Computed values

Crystal	Symmetry	Theory	Wavelength (dip in reflectance) [nm]	Reflectance (dip in reflectance) [%]
Ga1 Rh5 Ti4	#123	r2SCAN meta-GGA	650	41
Ir1 Sc1 Si1	#189	r2SCAN meta-GGA	480	39
Ga4 Ir3 La1	#123	r2SCAN meta-GGA	690	52
CoIrSn4	P4/mmm	r2SCAN meta-GGA	660	49
Ga1 Hf2 Ir5	#55	r2SCAN meta-GGA	650	48
YCoAl5	P4/mmm	r2SCAN meta-GGA	580	47
ordered Sr0.8Ca0.2Au	#123	r2SCAN meta-GGA	480	22
Hg4CdF12	I4/mmm	r2SCAN meta-GGA	650	4
Ir3 Si7 Y1	#167	r2SCAN meta-GGA	580	45
Ga2 Pt2 Ti1	#59	r2SCAN meta-GGA	620	50
Pt4 Sc3 Zr1	#139	r2SCAN meta-GGA	450	15
Mn2 Se3	#166	r²SCAN+rVV10	400	26
Ba2 Ga3 Ge4 Mg1	#115	r2SCAN meta-GGA	700	49
Ni2AuZn3	P4/mmm	r2SCAN meta-GGA	470	39
Bi2 Cs2 S1 Y2	#139	r²SCAN+rVV10	430	29
CaPdIn2	Cmcm	r2SCAN meta-GGA	570	50